Calculated properties

crystal & space group & case & functional & remark & Seebeck coefficient at 300 K and a carrier concentration of 1e+18 cm⁻³ [uV/K] & Seebeck coefficient at 300 K and a carrier concentration of 1e+19 cm⁻³ [uV/K] & Seebeck coefficient at 300 K and a carrier concentration of 1e+20 cm⁻³ [uV/K] & Seebeck coefficient at 300 K and a carrier concentration of 1e+21 cm⁻³ [uV/K] \\
\hline
NaLuS2 & R-3m & electrons & HSE06 + SOC & - & -528 & -332 & -150 & -41 \\
CaSeF6 & R-3 & hole carriers & HSE06 + SOC & - & 707 & 509 & 319 & 155 \\
ZrSnO4 & C2/c & hole carriers & HSE06 + SOC & - & 659 & 461 & 269 & 128 \\
LaY3(BO3)4 & R32 & hole carriers & HSE06 + SOC & - & 582 & 385 & 199 & 74 \\
Ca3MoO6 & P21/c & electrons & r²SCAN + SOC & - & -577 & -382 & -210 & -98 \\
MgZn3O4 & Cm & hole carriers & HSE06 + SOC & - & 651 & 454 & 266 & 117 \\
scheelite-type KReO4 & - & electron carriers & r²SCAN + SOC & - & -646 & -448 & -254 & -93 \\
Ba2ZnN2 & I4/mmm & electron carriers & r²SCAN + SOC & The undoped crystal's own electrons and holes change the coefficient by 10 μV/K or more up to 10¹⁸ per cm³ at 600 K and up to 10¹⁹ at 900 K, and the second set's often at heavier doping and lower temperature too. Those values hang on the gap, and on giving electrons and holes the same relaxation time. r2SCAN usually makes a gap too narrow. HSE06 gives these bands a gap of 1.21 eV & -537 & -340 & -155 & -40 \\